Formula & Symmetry & System & Method & Remark & Result \\
\hline
gallium nitride (GaN) & - & W$_{\mathrm{Ga}}$ defect, N$_{defect}$ = 1e20 cm^-3, charge state +3, free-carrier scattering omitted & PBEsol (partly with r2SCAN force constants) + T-matrix and Boltzmann transport & the same calculation in r2SCAN missed its lab check on dopants that give free carriers; the defect's scattering is probably a little low; from a small supercell, whose images affect the defect strongly & lattice thermal conductivity at 300 K (perpendicular to c) 86.2 W/(m K); lattice thermal conductivity at 300 K (along c) 79.4 W/(m K) \\
reaction Mo(N(CH3)2)2* + O* → Mo(CH3NCH2)(N(CH3)2)* + OH* on Mo(111) & - & - & optB88-vdW//rev-vdW-DF2 & this method puts whole depositions too far uphill & reaction energy (each species adsorbed separately) 0.54 eV \\
amorphous InGaZnO4 (cooled at 3 K/ps) & - & O atom (bonded to 2 In and 1 Ga at 1.85 to 2.17 Å), defect-free, quenched sample 2 & HSE06 on r2SCAN geometries & such values missed their lab check; a learned potential made the glass & quadrupole coupling C_Q of ¹⁷O 4.37 MHz \\
addition MoOF$_4$(g) + BCl$_3$(g) → Mo(BCl$_2$O)ClF$_4$(g) & - & - & ωB97X-D3(BJ) & - & transition-state entropy at 298 K and 1 bar (relative to the separated reactants, singlet path, step 2 of 2) -172.6 J/(mol K); zero-point contribution to the transition-state enthalpy (relative to the separated reactants, singlet path, step 2 of 2) 3.2 kJ/mol \\
zinc-blende cadmium sulfide & No. 216 & Cu$_{\mathrm{i}}$ defect, atoms exchanged with reservoirs of the pure elements & rev-vdW-DF2 with HSE06 band edges & a lower state may be missing; not checked against measurements & formation energy with Fermi level in mid gap 0.59 eV; most stable charge with Fermi level in mid gap 1 e \\
the gas-phase reaction SiH3N(C(CH3)(NCH3))(CH3) → HMe-amd + SiH2 & - & HMe-amd: N,N'-dimethylacetamidine & transition-state theory on PBE0-D3(BJ) with Lindemann falloff & the same calculation in ωB97M-V missed its lab check on main-group rates; the saddle lies below the separated products & log10 of an upper bound on the rate constant in s⁻¹ (300 °C, in 100 Pa of N2) -7.4 \\
β-silicon nitride & - & S$_{\mathrm{N}}$ defect, N sublattice position coordinated by 3 Si atoms, mean separation 1.73 Å, total spin magnetization 0 μB (charge state +1), 1 μB (charge state 0) & HSE06 & one charge is never the lowest (negative U); one vibration describes it poorly; such barriers missed their lab check, and real ones can be far lower & classical capture barrier from the configuration-coordinate curves (hole capture at charge 0) 0.63 eV \\
the gas-phase dissociative ionization e⁻ + TeO2(OH) → TeO(OH)⁺ + O + 2 e⁻ & - & - & PBE0-D3(BJ)//ωB97X-D3(BJ) & not checked against measurements & thermochemical threshold energy at 0 K 11.32 eV \\
gas-phase dissociation WF5(OSiMe3)⁺ → WF5 + OSiMe3⁺ (rearranged) & - & - & ωB97M-V//ωB97X-D3(BJ) & not checked against measurements & dissociation energy at 0 K 0.52 eV \\
In-Ga-Zn oxide (amorphous, 3:1:1 metal atomic ratio) & - & O atom (bonded to 2 In and 2 Zn; 2.62 Å from the defect) at interstitial H (charge +1; as a hydroxyl; nearest metals In at 2.6 Å, Zn at 2.7 Å, In at 2.7 Å, Ga at 2.7 Å and In at 2.8 Å) & r²SCAN & not checked against measurements; a learned potential made the glass; without the cell's charged background, about 0.2 eV higher per unit of positive charge; with the core hole its sign may differ & initial-state O 1s binding-energy shift (relative to its element's mean in the defect-free film) 0.55 eV; initial-state O 1s binding-energy shift (relative to the same atom without the defect) 0.01 eV \\
PtSi & Pnma & jump of one host Si atom into a neighboring Si vacancy, 3.61 Å jump with fractional vector 0, -1, 0 & PBEsol + a wind-force scattering model & the same calculation in r2SCAN missed its lab check; the crystal distorts easily, so it may depend on the cell; its sign is often wrong in transition metals & electron-wind coefficient K, the wind's effective charge times the resistivity (negative if pushed along the electron flow) (current along the jump) -137 μΩ cm \\
H-passivated Si(001)-2×1, except at the reaction site, with a single subsurface Sb atom just below that site & - & reaction B2H6(g) → BH3* + BH3(g) (dissociative adsorption) at the two atoms of one dimer (bare Si and bare Si), A = 2.36 nm² per surface cell & RPBE//r2SCAN+rVV10 & r2SCAN+rVV10 missed its lab check on barriers; the products lie above the transition state; the saddle covers only part of the step & activation barrier (from the adsorbed state) 0.82 eV; transition-state energy (relative to the separated reactants) 0.99 eV; overall barrier (largest rise from any state to a later one, desorption included) 1.13 eV \\
yttrium-doped wurtzite Al$_{0.67}$Sc$_{0.33}$N (8.33% of cation sites) & - & (0001) thin film, +2% epitaxial strain, one Al$_{28}$Sc$_{16}$Y$_4$N$_{48}$ SQS supercell, lowest unconstrained path found for ferroelectric switching of 48 f.u. & r2SCAN+rVV10 & not checked against measurements & switching barrier 42.7 meV per formula unit \\
HI adsorbate on IrSi(011) with Si termination, indexed with axes b < a < c & - & - & r2SCAN+rVV10//rev-vdW-DF2 & the same calculation in rev-vdW-DF2 missed its lab check; some starts fell apart, so it may be short-lived & adsorption energy (negative if bound) -0.48 eV \\
bond scission in a free Ru(OH) molecule yielding Ru and OH & - & - & ωB97M-V//ωB97X-D3(BJ) & not checked against measurements; an atom's spin-orbit lowering may be too small & bond dissociation energy at 0 K 3.45 eV \\
Ti substituting for Hf in a TiN(001)/monoclinic HfO$_2$(010)/TiN(001) stack carrying 7.5 extra O atoms per nm² & - & 2.9 Å from the electrode's outer plane at interface 1, at a site bonded to 7 O, 9.4×10¹³ per cm² & PBEsol & one site in one model; not checked against measurements & formation energy at the electrode's Fermi level (against hcp Ti and hcp Hf) 1.19 eV \\
bare TiN(100) & - & p-toluidine adsorbed, 1.16 nm² cell & rev-vdW-DF2//r2SCAN+rVV10 & not checked against measurements & molecular adsorption energy (negative if bound) -1.30 eV \\
an antiparallel bilayer of SnSe2 on HfSe2 in AbC BaC stacking & - & sites lettered from the bottom, anions in capitals, strained to a common lattice & optB86b-vdW & not checked against measurements; sensitive to the choice of valence shells & energy relative to AbC AcB stacking 10.88 meV per unit cell; interlayer spacing between the facing atomic planes 3.124 Å \\
amorphous In-Ga-Zn oxide (In:Ga:Zn = 2:1:1) & - & O atom (bonded to 3 In and 1 Zn at 2.06 to 2.22 Å), defect-free, quenched sample 7 & r2SCAN with semicore states & such values missed their lab check; a learned potential made the glass & quadrupole coupling C_Q of ¹⁷O 2.95 MHz \\
isolated slab with 5 metal-atom layers built from bulk Fm-3m HfO$_2$ in the (111) orientation & - & at +1.5% biaxial strain, bare, held to its symmetry & LDA on r2SCAN+rVV10 geometries & not checked against measurements; keeps its phase only while its symmetry is held & surface energy (mean of both faces, relative to the equally strained crystal) 1.43 J/m2; energy relative to the bulk monoclinic (P21/c) phase without strain 598.7 meV per cation; magnitude of the difference between its faces' vacuum levels 0.00 eV \\
IrAl & No. 221 & freestanding (110) thin film (t = 0.64 nm), 3-atomic-layer slab, ordered F adsorption on the top side at a coverage of 7.9 × 10¹⁴ atoms/cm², conduction along [1$\bar{1}$0] at 300 K & RPBE on rescaled r2SCAN geometries & not checked against measurements & ballistic conductance per width 3.68 G₀/nm; ballistic conductance per cross-sectional area 0.443 ×10¹⁵ S/m²; ratio to the bulk's ballistic conductance per area 1.38; ratio to the bulk's conductivity (at the same constant relaxation time) 0.853; ratio to the clean film's ballistic conductance (along the same crystal direction) 0.518 \\
Si(100)-(2×1):H,OH with one of each on every dimer and all OH along the same edge of the row & - & Cl atom (bonded to B; one of 3 alike) of intact adsorbed BCl3, θ = 0.85 nm⁻² & PBEsol ΔSCF on r2SCAN+rVV10 geometries & not checked against measurements; at best metastable, as a reacted form is lower & core-level Cl 2p3/2 binding-energy shift (relative to Cl bonded to B in gaseous BCl3) -3.34 eV \\
gas-phase dissociative electron attachment e⁻ + Et2O → CH3CHOCH2CH3⁻ + H & - & parent molecule: diethyl ether & r2SCAN-D4//ωB97X-D3(BJ) & not checked against measurements & thermochemical threshold energy at 0 K 4.14 eV \\
dissociation of adsorbed Co(CH$_3$N(CH$_2$)CH$_2$CH$_2$N(CH$_3$)CH$_3$) into adsorbed Co and adsorbed CH$_3$N(CH$_2$)CH$_2$CH$_2$N(CH$_3$)CH$_3$ on Al/Co-terminated CoAl(110) & - & - & optB88-vdW//rev-vdW-DF2 & the same calculation in rev-vdW-DF2 missed its lab check; the program warned about an electronic state; DFT didn't follow the whole path; the saddle is mainly another motion than the bond's breaking & activation barrier from the adsorbed reactant 1.42 eV \\